Within r2SCAN ΔSCF on r2SCAN+rVV10 geometries, an O atom (in H2O, which has no bond to the surface; bonded to 2 H; donating an H bond to O) of reacted H2O2 (split into O (on Si) and H2O (with no bond to the surface)) on silicon (100) surface in the 2×1 reconstruction with one hydrogen atom bonded to each dimer atom (θ = 0.85 nm⁻²) (remark: not checked against measurements; other products may be lower) is found to have a ΔBE(O 1s) vs. O bonded to H and O in H2O2(g) of -3.17 eV, an initial-state part of the O 1s shift (relative to O bonded to H and O in gaseous H2O2) of -1.80 eV and a final-state (screening) part of the O 1s shift (relative to O bonded to H and O in gaseous H2O2) of -1.37 eV. Within transition-state theory on rev-vdW-DF2//r2SCAN+rVV10, tetrakis(dimethylamido)hafnium adsorbed on a full inhibitor layer of (diethylamino)trimethylsilane (bound by SiMe3(NEt2) + H* → SiC3H9* + C4H11N; 2.5 per nm²) on amorphous HfO2 with 6.7 OH per nm² (1.19 nm² cell, gas at 10 Pa) (remark: not checked against measurements; one patch of a glass that a learned potential made; with estimated vibrations) is found to have a log10 of the equilibrium fractional coverage by the intact molecule at 250 °C, ignoring reactions of -9.1. the gas-phase reaction AlH(CH3)Cl → Al(CH2)Cl + H2 was studied in optB88-vdW//PBE0-D3(BJ) (remark: the same calculation in ωB97M-V missed its lab check on main-group barriers), where its ΔH‡(298 K), single step equals 280.5 kJ/mol. Within HSE06 hybrid DFT, Pca2_1 ZrO2:V with 12.5% V and 3.12% charge-compensating vacancies, both on the cation sublattice (zero stress, single Zr27V4O64 SQS, single domain, axis 1 ∥ long axis, axis 3 ∥ P (fluorite reference)) (remark: not checked against measurements; the polar phase is strongly distorted) is found to have a stiffness tensor element c11 of 177 GPa, a stiffness tensor element c22 of 281 GPa, a stiffness tensor element c33 of 297 GPa, a stiffness tensor element c23 of 89 GPa, a stiffness tensor element c13 of 36 GPa and a stiffness tensor element c12 of 75 GPa. Within HSE06 on r2SCAN geometries, vacancy-mediated migration of Mo in tantalum mononitride (TaN) (space group P-6m2) (occupying the Ta lattice site, associated with a missing Ta atom) (remark: not checked against measurements; a hybrid on so coarse a k-mesh is unreliable in a metal; activation energies built on it missed their lab check) is found to have an Em in the (001) plane of 3.90 eV and an E_saddle,max (solute hops) − E_min (solute–vacancy pair) of 3.90 eV. gaseous SF3 (name: sulfur trifluoride) was studied in CCSD(T)//ωB97X-D3(BJ), where its adiabatic ionization energy equals 8.21 eV and its adiabatic electron affinity (EA_a) equals 3.00 eV. the reaction CH3CCHC* → CH2CCHC* + H* on Al-terminated θ-CuAl2(001) was studied in optB88-vdW//rev-vdW-DF2 (remark: not checked against measurements; the surface itself rearranges), where its ΔE_rxn (species adsorbed separately) equals 0.57 eV. Within PBEsol ΔSCF on r2SCAN+rVV10 geometries, a surface Ru atom (bonded to 6 Al and 4 Ru, and to Cl of the adsorbate; level with the adsorbate-free surface's top heavy atom; one of 3 alike) beside reacted SiCl4 (split into Cl2Si (on Ru) and 2 × Cl (on Al and Ru)) on clean RuAl(110) surface (θ = 1.00 nm⁻²) (remark: its lab check passed, but had no case like this; other products may be lower) is found to have a XPS chemical shift of Ru 3d5/2 from the substrate component of -0.02 eV. Within harmonic transition-state theory on rev-vdW-DF2, the reaction Mo(CH3)Cp2Cl* + H* → MoCp2Cl* + CH4* on Mo(110) (remark: this method missed its lab check on barriers; the barrier may be far too high, as the path may not begin at the reactant's lowest pose) is found to have a log10 of the forward rate constant in site⁻¹ s⁻¹ at 200 °C and unit coverages of -11.3, a log10 of the forward rate constant in site⁻¹ s⁻¹ at 300 °C and unit coverages of -7.1, a log10 of the forward rate constant in site⁻¹ s⁻¹ at 400 °C and unit coverages of -4.1 and a base-10 logarithm of the per-site reverse rate constant in s⁻¹ at 300 °C and unit coverages of -5.0. Within HISS, substitutional Ni on the Si site in 4H-silicon carbide (space group P63mc) (Si(h) site, total magnetization 1 μ_B (q = +1) and 2 μ_B (q = 0)) (remark: such barriers missed their lab check, and real ones can be far lower) is found to have a Marcus barrier for hole capture in charge state 0 of 0.02 eV. Within ωB97M-V//ωB97X-D3(BJ), the gas-phase ion-pair formation e⁻ + GeMe3(SiCl3) → GeMe3⁺ + SiCl3⁻ + e⁻ (remark: not checked against measurements) is found to have a thermochemical reaction threshold ΔE(0 K) of 6.58 eV. the aqueous cleavage of the Si-O bond of Si(OPO(OH)2)(OSiH3)2-OSiH3 (a cluster model of SiO2) by HF2⁻ (3 additional explicit waters, etchant concentration 1 mol/L, associative mechanism, alternative to the lowest-energy path located) was studied in ωB97M-V/C-PCM//B3LYP-D4 (remark: this method missed its lab check), where its overall free-energy barrier ΔG‡ (25 °C, largest climb from the reactants or any earlier minimum) equals 30.2 kJ/mol. Within G₀W₀@r2SCAN + r2SCAN+rVV10 relaxation energies, substitutional Ca on the B site in hexagonal boron nitride (remark: the host's gap may be too narrow; not converged with the cell's size; not checked against measurements) is found to have a (0/-) thermodynamic transition level above the valence band edge of 2.75 eV. the Σ13 (510)[001] symmetric tilt grain boundary in fcc Cu was studied in GGA-PBEsol (remark: the same calculation in r2SCAN missed its lab check), where its specific grain boundary energy equals 0.985 J/m². Within PBEsol ΔSCF on r2SCAN+rVV10 geometries, a Si atom (bonded to O and 3 C) of intact adsorbed SiMe3(OMe) on pristine Ru(0001) (θ = 0.99 nm⁻²) (remark: not checked against measurements; the hole is probably overscreened in this small cell) is found to have a core-level Si 2p3/2 binding-energy shift (relative to Si bonded to O and 3 C in gaseous SiMe3(OMe), after adding the adsorbate-free surface's work function) of 0.03 eV. Ca/O co-substituted wurtzite Al0.75Sc0.25N (2.08% of cation sites Ca, 2.08% of anion sites O) (zero stress, one Al35Sc12CaN47O special quasirandom structure (SQS)) was studied in GGA-PBEsol (remark: the same calculation in r2SCAN+rVV10 missed its lab check), where its optical dielectric constant normal to the c-axis equals 5.22 and its high-frequency dielectric constant parallel to the c axis equals 5.45. TiAl3-type TaGa3 (after r2SCAN structural relaxation) was studied in HSE06 hybrid DFT, where its ρ₀λ product along a (constant mean free path approximation) equals 53.9 ×10⁻¹⁶ Ω m², its ρλ along the c axis at constant λ equals 48.0 ×10⁻¹⁶ Ω m² and its ρ×λ figure of merit (constant mean free path, from the isotropic average of the conductivity tensor) equals 51.8 ×10⁻¹⁶ Ω m². Within rev-vdW-DF2, Al(Me-amd)(CH3) adsorbed on Al/Ir-terminated IrAl(110) (Me-amd: N,N'-dimethylacetamidinate) is found to have a Bader net charge Q_ads of 0.54 e, a work function change upon adsorption at one adsorbate per 1.02 nm² of -1.28 eV and a highest harmonic vibrational frequency of the adsorbate of 3040 cm⁻¹. the reaction Ni(tmeda)(C2H5)Cl* → Ni(tmeda)(C2H4)Cl* + H* on Al/Ni-terminated NiAl(110) (tmeda: tetramethylethylenediamine) was studied in r2SCAN+rVV10//rev-vdW-DF2 (remark: the same calculation in rev-vdW-DF2 missed its lab check), where its transition-state energy relative to the adsorbed reactant equals 1.33 eV. the gas-phase dissociative electron attachment e⁻ + Sn(NHMe)4 → Sn(NHMe)3 + NHMe⁻ was studied in B2GP-PLYP-D3(BJ)//ωB97X-D3(BJ) (remark: not checked against measurements), where its thermochemical reaction threshold ΔE(0 K) equals 2.34 eV. A C atom (in C3H6O2; bonded to 2 H and 2 C) of reacted EtCOOH (turned into C4H9O2 (with CH3 from the slab, on Si)) on α-cristobalite SiO2(101) with 2.4 OSiMe3 and 2.4 OH per nm² (coverage 0.61 per nm²) was studied in PBEsol ΔSCF on r2SCAN+rVV10 geometries (remark: not checked against measurements; one of several forms of this termination; other products may be lower), where its core-level C 1s binding-energy shift (relative to C bonded to 2 H and 2 C in gaseous EtCOOH) equals -2.02 eV. Within transition-state theory on ωB97M-V//r2SCAN+rVV10, HfCl4 adsorbed on a full inhibitor layer of ethanol (bound by EtOH + OH* → C2H5O* + H2O; 4.1 per nm²), less one molecule per cell, on amorphous TiO2 surface bearing 4.1 OH groups per nm² (surface cell area 1.46 nm², p = 10 Pa) (remark: not checked against measurements; one patch of a glass that a learned potential made; with estimated vibrations) is found to have a log10 of the equilibrium fractional coverage by the intact molecule at 250 °C, ignoring reactions of 0.0. Within r2SCAN meta-GGA, a Ga atom (with a share of the trapped electrons; neighbours O at 1.84, 1.86 and 1.90 Å; nearest metal Zn at 2.55 Å; 1.73 Å from the defect) at an O vacancy (charge 0; the missing O was bonded to 1 In, 1 Ga and 2 Zn; nearest metals Ga at 1.7 Å, Zn at 1.7 Å, In at 1.8 Å, Zn at 2.3 Å and In at 3.4 Å) in In-Ga-Zn oxide (amorphous, 1:1:2 metal atomic ratio) (remark: such values missed their lab check; a learned potential made the glass) is found to have a ⁷¹Ga C_Q of -10.2 MHz and an asymmetry ηQ of the quadrupole coupling tensor of 0.44. The reaction Si-H + H2S → Si-SH + H2 of one molecule with one Si-H bond in hydrogenated amorphous silicon nitride (SiN:H) with 20% H (modelled as Si44N62H26) (at one 1.48 Å bond picked for a low product, with the attacked Si bonded to 1 H and 3 N, and the leaving H to 1 Si) was studied in r2SCAN on r2SCAN+rVV10 geometries (remark: barely checked against measurements; the glass is a bond-switching model; probably about 0.2 eV too low, to judge by coupled cluster on molecules), where its TS energy (relative to the isolated molecule and bare glass) equals 1.67 eV and its energy barrier relative to the most stable pre-reaction complex at the bond equals 2.03 eV. Within r2SCAN-D4/SMD//B3LYP-D4 with no outer waters, the formation of [Cr(C2H6O7P2)(H2O)4]⁺ from [Cr(H2O)6]³⁺ and C2H6O7P2²⁻ in aqueous solution with release of 2 H2O (ligand, in any protonation state: 1-hydroxyethane-1,1-diphosphonate) (remark: the same calculation in ωB97M-V/SMD missed its lab check; the method's mean absolute error on like measurements is 8.8 log units) is found to have a log10 of the stability constant at 25 °C of 26.9. AlEt3 adsorbed on Ge(100)-(2×1), with one Cl on each dimer atom (coverage 0.78 per nm², reacted: split into AlC4H10Cl (with Cl from the surface, on Cl) and C2H5 (on Ge), 1 Al-C bond opened) was studied in r2SCAN+rVV10 (remark: not checked against measurements; counts from the monomer, though the vapour can be largely dimers; other products may be lower), where its reactive adsorption energy relative to the gas-phase molecule (negative = exothermic) equals -2.02 eV. Substitutional C on the Al site in zinc-blende aluminum arsenide (space group F-43m) (charge-neutral, 1 unpaired spin) was studied in GGA-PBEsol (remark: from a small supercell, whose images affect the defect strongly), where its direction-independent on-site spring constant k of carbon equals 9.0 eV/Å². an isolated pair of neutral Si and Ni atoms (lowest electronic state found, positive if the Ni end is positive) was studied in scalar-relativistic r2SCAN, where its dipole moment at a separation of 1.1 Å equals -0.55 D, its dipole moment at a separation of 1.2 Å equals -0.22 D, its dipole moment at a separation of 1.3 Å equals 0.14 D, its dipole moment at a separation of 1.4 Å equals -0.11 D, its dipole moment at a separation of 1.5 Å equals 0.19 D and its dipole moment at a separation of 1.6 Å equals 0.43 D. the reaction Rh(CO)(PH3)(g) → Rh(CO)(g) + PH3(g) was studied in CCSD(T)//ωB97X-D3(BJ) (remark: not checked against measurements), where its bond dissociation energy at 0 K equals 1.46 eV. Within transition-state theory on r2SCAN+rVV10 (no better than guessing on published processes), the initial uptake of B2H6 with no inhibitor on clean p(2×2)-reconstructed Si(100) surface with asymmetric dimers compared with amorphous Al2O3 bearing 7.2 OH groups per nm² (precursor partial pressure 10 Pa) (remark: this method missed its lab check on sticking probabilities; first steps on ideal surfaces, not a film's selectivity; one patch of a glass that a learned potential made; the limits are for a further step that takes 1 s or no time; the slab has a lower form; this approach missed its lab check on selectivity; uptake on Al2O3 may be too high; uptake on bare Si may be too low) is found to have a lower bound of the common logarithm of the bare Si to Al2O3 uptake-rate ratio at T = 400 °C of 1.3, a lower bound of the common logarithm of the bare Si to Al2O3 uptake-rate ratio at T = 500 °C of -0.4, a lower bound of the common logarithm of the bare Si to Al2O3 uptake-rate ratio at T = 600 °C of -1.8, a high end of the range of log10(rate of uptake on adsorbate-free Si / rate on Al2O3) at 400 °C of 3.5, a high end of the range of log10(rate of uptake on adsorbate-free Si / rate on Al2O3) at 500 °C of 3.6 and a high end of the range of log10(rate of uptake on adsorbate-free Si / rate on Al2O3) at 600 °C of 3.1. Within ωB97X-D3(BJ), the metathesis reaction GeH4 + SiH2Cl2 → GeH3Cl + SiH3Cl in the gas phase is found to have a d(Ge–Cl) of the new bond in the first product of 2.15 Å, a Mayer bond order (MBO) of the newly formed Ge–Cl bond in the first product of 1.01, a Hirshfeld charge of Ge in the first product of 0.33 e, a new Si–H bond length in the second product of 1.48 Å, a Mayer bond index for the Si-H bond formed in the second product of 0.95 and a Hirshfeld charge of the silicon atom in the second product of 0.34 e. Within HISS, nitrogen substituting for oxygen in amorphous indium zinc oxide with In:Zn = 5:1 (at the oxygen site bound to zinc at 1.86 and 1.98 Å and to indium at 2.04 Å before defect formation) (remark: a learned potential made the glass; not checked against measurements, and a related check on crystals missed; a single hole may be bound too weakly; one site in one model) is found to have a (+/0) thermodynamic transition level below the conduction band edge of 0.89 eV, a (0/-) thermodynamic transition level below the conduction band edge of -0.21 eV, a (+/0) thermodynamic transition level above the valence band edge of 1.92 eV and a (0/-) thermodynamic transition level above the valence band edge of 3.02 eV.